DFT results

Crystal, Case, Method, Remark, Result
elementary step Ru(PF2)2* + * → Ru(PF2)* + PF2* on Ru(0001), -, RPBE//rev-vdW-DF2, this method puts whole depositions too far uphill, reaction energy with each species adsorbed separately 0.16 eV
clean Mo(110) surface, "reaction MoO2Cl2 → MoO2Cl* + Cl* at a full inhibitor layer of methoxytrimethylsilane (bound by SiMe3(OMe) → SiC4H11O* + ½ H2; 2.6 per nm²), less one molecule per cell,, 1.54 nm² of surface per supercell", r2SCAN+rVV10, not checked against measurements, energy of the adsorbed products relative to the separated reactants -5.49 eV